{"formula": "Ni₃RuSc₄", "sg": "P4/mmm", "xc": "r²SCAN", "CIELAB lightness L*": 68, "a* coordinate in CIELAB color space": 6, "CIELAB b*": -1, "CIELAB chroma C*": 6}
{"formula": "Ga₆MgZn₆", "sg": "Immm", "xc": "r²SCAN", "CIELAB lightness L*": 94, "a* coordinate in CIELAB color space": 0.00, "CIELAB b*": 0.00, "CIELAB chroma C*": 0.00}
{"formula": "AuMg₂Sr₂", "sg": "C2/c", "xc": "r²SCAN", "CIELAB lightness L*": 84, "a* coordinate in CIELAB color space": -2, "CIELAB b*": 4, "CIELAB chroma C*": 5}
{"formula": "BiInZr₆", "sg": "Amm2", "xc": "r²SCAN", "CIELAB lightness L*": 78, "a* coordinate in CIELAB color space": -1, "CIELAB b*": 3, "CIELAB chroma C*": 3}
{"formula": "ScCuZn", "sg": "P-6m2", "xc": "r²SCAN", "CIELAB lightness L*": 79, "a* coordinate in CIELAB color space": 9, "CIELAB b*": 7, "CIELAB chroma C*": 12}
{"formula": "Ca₂Ni₇P₄", "sg": "Pmn2₁", "xc": "r²SCAN", "CIELAB lightness L*": 76, "a* coordinate in CIELAB color space": 0.00, "CIELAB b*": 11, "CIELAB chroma C*": 11}
{"formula": "Y3Ni2", "sg": "R-3", "xc": "r²SCAN", "CIELAB lightness L*": 80, "a* coordinate in CIELAB color space": -1, "CIELAB b*": 3, "CIELAB chroma C*": 4}
{"formula": "Co₅ScTi₄", "sg": "P4/mmm", "xc": "r²SCAN", "CIELAB lightness L*": 76, "a* coordinate in CIELAB color space": 1, "CIELAB b*": -4, "CIELAB chroma C*": 4}
{"formula": "Au₂Ga₅Mg₄", "sg": "P2/m", "xc": "r²SCAN", "CIELAB lightness L*": 91, "a* coordinate in CIELAB color space": 1, "CIELAB b*": 2, "CIELAB chroma C*": 2}
{"formula": "Ca2CuIn3", "sg": "Cm", "xc": "r²SCAN", "CIELAB lightness L*": 83, "a* coordinate in CIELAB color space": -2, "CIELAB b*": 5, "CIELAB chroma C*": 5}
{"formula": "Ba2HfNbN4", "sg": "P4mm", "xc": "r²SCAN", "CIELAB lightness L*": 45, "a* coordinate in CIELAB color space": -2, "CIELAB b*": -12, "CIELAB chroma C*": 12}
{"formula": "La₂PPd₈", "sg": "Amm2", "xc": "r²SCAN", "CIELAB lightness L*": 81, "a* coordinate in CIELAB color space": 0.00, "CIELAB b*": 4, "CIELAB chroma C*": 4}
{"formula": "Pd₃SiZn₂", "sg": "Cmmm", "xc": "r²SCAN", "CIELAB lightness L*": 79, "a* coordinate in CIELAB color space": 8, "CIELAB b*": 24, "CIELAB chroma C*": 26}
{"formula": "UIrB3", "sg": "P63/mmc", "xc": "r²SCAN", "CIELAB lightness L*": 77, "a* coordinate in CIELAB color space": 0.00, "CIELAB b*": 1, "CIELAB chroma C*": 1}
{"formula": "LaNi₂Y₂", "sg": "C2/c", "xc": "r²SCAN", "CIELAB lightness L*": 79, "a* coordinate in CIELAB color space": -1, "CIELAB b*": 0.00, "CIELAB chroma C*": 1}
{"formula": "GaSb₄Te₇", "sg": "P-3m1", "xc": "r2SCAN+rVV10", "CIELAB lightness L*": 86, "a* coordinate in CIELAB color space": -1, "CIELAB b*": -4, "CIELAB chroma C*": 4}
{"formula": "AlBiMg₆", "sg": "Amm2", "xc": "r²SCAN", "CIELAB lightness L*": 92, "a* coordinate in CIELAB color space": -1, "CIELAB b*": -1, "CIELAB chroma C*": 1}
{"formula": "TaRh6Zn5", "sg": "Cmmm", "xc": "r²SCAN", "CIELAB lightness L*": 76, "a* coordinate in CIELAB color space": 1, "CIELAB b*": -2, "CIELAB chroma C*": 2}
{"formula": "Ge₂P₃Sc₆Se", "sg": "C2/m", "xc": "r²SCAN", "CIELAB lightness L*": 69, "a* coordinate in CIELAB color space": 2, "CIELAB b*": -2, "CIELAB chroma C*": 3}
{"formula": "chalcopyrite TlCuS2", "sg": "I-42d", "xc": "r²SCAN", "CIELAB lightness L*": 61, "a* coordinate in CIELAB color space": 3, "CIELAB b*": 10, "CIELAB chroma C*": 11}
{"formula": "Ge₃La₂Ni₄Sb", "sg": "P4mm", "xc": "r²SCAN", "CIELAB lightness L*": 71, "a* coordinate in CIELAB color space": 2, "CIELAB b*": 6, "CIELAB chroma C*": 6}
{"formula": "Ta4Ir5Ga", "sg": "Pmmm", "xc": "r²SCAN", "CIELAB lightness L*": 76, "a* coordinate in CIELAB color space": -1, "CIELAB b*": -3, "CIELAB chroma C*": 3}
{"formula": "CuGePSe", "sg": "R3m", "xc": "r²SCAN", "CIELAB lightness L*": 64, "a* coordinate in CIELAB color space": -3, "CIELAB b*": -4, "CIELAB chroma C*": 5}
{"formula": "Al₅FeLa", "sg": "P4/mmm", "xc": "r²SCAN", "CIELAB lightness L*": 80, "a* coordinate in CIELAB color space": 1, "CIELAB b*": 3, "CIELAB chroma C*": 4}
{"formula": "NbW", "sg": "Fd-3m", "xc": "r²SCAN", "CIELAB lightness L*": 80, "a* coordinate in CIELAB color space": 1, "CIELAB b*": 2, "CIELAB chroma C*": 2}
{"formula": "Ga₃La₂Rh₄Y", "sg": "P-4m2", "xc": "r²SCAN", "CIELAB lightness L*": 77, "a* coordinate in CIELAB color space": -2, "CIELAB b*": 2, "CIELAB chroma C*": 2}
{"formula": "indium(II) telluride (InTe)", "sg": "P6₃/mmc", "xc": "r2SCAN+rVV10", "CIELAB lightness L*": 72, "a* coordinate in CIELAB color space": -6, "CIELAB b*": -5, "CIELAB chroma C*": 8}
{"formula": "hexagonal close-packed elemental magnesium", "xc": "r²SCAN", "CIELAB lightness L*": 97, "a* coordinate in CIELAB color space": 0.00, "CIELAB b*": 0.00, "CIELAB chroma C*": 0.00}
{"formula": "Pt₃WZn₂", "sg": "P4/mmm", "xc": "r²SCAN", "CIELAB lightness L*": 81, "a* coordinate in CIELAB color space": -1, "CIELAB b*": 0.00, "CIELAB chroma C*": 1}
{"formula": "Au₃La₂RhSn₄", "sg": "P-4m2", "xc": "r²SCAN", "CIELAB lightness L*": 79, "a* coordinate in CIELAB color space": -2, "CIELAB b*": 7, "CIELAB chroma C*": 7}
{"formula": "B₄IrRu₄Y₂", "sg": "Fmmm", "xc": "r²SCAN", "CIELAB lightness L*": 71, "a* coordinate in CIELAB color space": 2, "CIELAB b*": -2, "CIELAB chroma C*": 3}
{"formula": "Bi₄Pt", "sg": "C2/c", "xc": "r2SCAN+rVV10", "CIELAB lightness L*": 81, "a* coordinate in CIELAB color space": 1, "CIELAB b*": -3, "CIELAB chroma C*": 3}